{"formula": "Cu2ZnSiSe4", "sg": "I-4", "case": "Ga substituting for Zn, 1 in 4", "xc": "DFT (PBEsol)", "substitution energy [eV]": 1.2}
{"formula": "SnSi4C5", "sg": "R3m", "case": "Bi substituting for Si (site 3 of 4), 1 in 16", "xc": "r2SCAN+rVV10", "remark": "doubtful: it includes the strain energy of another functional's geometry", "substitution energy [eV]": 5.7}
{"formula": "C4Si3V", "sg": "P3m1, no. 156", "case": "substitutional N on the C site (site 3 of 4), sublattice concentration 1/16", "xc": "DFT (PBEsol)", "substitution energy [eV]": -1.3}
{"formula": "C15 TaCo2", "sg": "Fd-3m", "case": "Zn substituting for Co, 1 in 16", "xc": "PET-OMat-S (machine-learned potential)", "substitution energy [eV]": 0.3}
{"formula": "LaYGeO5", "sg": "Pc", "case": "F substituting for O (site 4 of 10), 1 in 20", "xc": "DFT (PBE)", "substitution energy [eV]": 0.5}
{"formula": "hafnium(IV) carbide", "sg": "I4/mmm, no. 139", "case": "substitutional S on the C site, +0.5% biaxial strain in the (001) plane, 1/16 doping", "xc": "SevenNet-0 (machine-learned potential)", "substitution energy [eV]": -1.0}
{"formula": "Al4GaP5", "sg": "Cm, no. 8", "case": "substitutional In on the Al site (site 1 of 4), sublattice concentration 1/12", "xc": "LAK", "remark": "doubtful: it includes the strain energy of another functional's geometry", "substitution energy [eV]": 0.7}
{"formula": "Pd4Pt2Si3", "sg": "Amm2, no. 38", "case": "substitutional Au on the Pd site (site 1 of 3), sublattice concentration 1/16", "xc": "LAK", "remark": "doubtful: it includes the strain energy of another functional's geometry", "substitution energy [eV]": 1.2}
{"formula": "N5Sc3Y2", "sg": "C2/m, no. 12", "case": "substitutional O on the N site (next to 3 Sc and 3 Y), sublattice concentration 1/15", "xc": "SCAN", "remark": "doubtful: it includes the strain energy of another functional's geometry", "substitution energy [eV]": -3.3}
{"formula": "C2Hf4N3Ti", "sg": "Cm, no. 8", "case": "substitutional Bi on the Hf site (site 2 of 4), sublattice concentration 1/12", "xc": "DFT (r2SCAN)", "substitution energy [eV]": 8.5}
{"formula": "MgO4Zn3", "sg": "P3m1, no. 156", "case": "substitutional F on the O site (site 1 of 4), sublattice concentration 1/16", "xc": "DFT-LDA", "remark": "doubtful: it includes the strain energy of another functional's geometry", "substitution energy [eV]": 0.3}
{"formula": "FeNi", "sg": "R-3m, no. 166", "case": "substitutional Al on the Ni site, sublattice concentration 1/16", "xc": "DFT (PBEsol)", "substitution energy [eV]": -0.9}
{"formula": "Sb4Se3Te3", "case": "substitutional Cl on the Te site (site 3 of 3) in a sheet, sublattice concentration 1/6", "xc": "DFT (PBEsol)", "substitution energy [eV]": -0.3}
{"formula": "bismuth monotelluride", "sg": "P-3m1, no. 164", "case": "substitutional P on the Te site (site 2 of 3), sublattice concentration 1/18", "xc": "PBE+D3(BJ)", "remark": "doubtful", "substitution energy [eV]": 1.0}
{"formula": "Hg2MgS6Zn3", "sg": "Cm, no. 8", "case": "substitutional Cd on the Zn site (site 3 of 3), sublattice concentration 1/6", "xc": "DFT (PBEsol)", "remark": "doubtful: it includes the strain energy of another functional's geometry", "substitution energy [eV]": 0.4}
{"formula": "GeSi5N8", "sg": "I-4", "case": "C substituting for N (next to 1 Ge and 2 Si), 1 in 16", "xc": "DFT-LDA", "remark": "doubtful: it includes the strain energy of another functional's geometry", "substitution energy [eV]": 3.7}
{"formula": "aluminum orthoniobate", "sg": "Cmmm, no. 65", "case": "substitutional Ti on the Nb site, biaxial ε∥ = +2% on (001) ≡ {001}_tet, doping level 1/4", "xc": "DFT-LDA", "remark": "doubtful: it includes the strain energy of another functional's geometry", "substitution energy [eV]": 0.6}
{"formula": "NbMoSSe3", "sg": "P3m1", "case": "P substituting for S, 1 in 4", "xc": "MACE-MPA-0 (machine-learned potential)", "remark": "doubtful: it includes the strain energy of another functional's geometry", "substitution energy [eV]": 2.0}
{"formula": "As9Ba7Ga4", "sg": "Pmmn, no. 59", "case": "substitutional Ge on the As site (site 5 of 5), sublattice concentration 1/18", "xc": "DFT (PBE)", "remark": "doubtful: it includes the strain energy of another functional's geometry", "substitution energy [eV]": 1.5}
{"formula": "HfZrH4", "sg": "Imma", "case": "Ta substituting for Zr (site 2 of 2), 1 in 4", "xc": "r2SCAN+rVV10", "substitution energy [eV]": 1.8}
{"formula": "Al6Cu2Ru", "sg": "P-3m1, no. 164", "case": "substitutional Pd on the Cu site, sublattice concentration 1/8", "xc": "revTPSS", "remark": "doubtful: it includes the strain energy of another functional's geometry", "substitution energy [eV]": -1.2}
{"formula": "indium monoarsenide", "sg": "P3m1, no. 156", "case": "substitutional N on the As site, sublattice concentration 1/18", "xc": "PET-OMat-S+D3(BJ) (machine-learned potential)", "substitution energy [eV]": 1.1}
{"formula": "CuPt-ordered InGaAs2", "sg": "R3m", "case": "Pb substituting for In, 1 in 7", "xc": "MACE-MPA-0+D3(BJ) (machine-learned potential)", "substitution energy [eV]": 1.1}
{"formula": "Ge2SbScTe5", "sg": "P3m1, no. 156", "case": "substitutional Ga on the Ge site (site 2 of 2), sublattice concentration 1/8", "xc": "rev-vdW-DF2", "substitution energy [eV]": -0.1}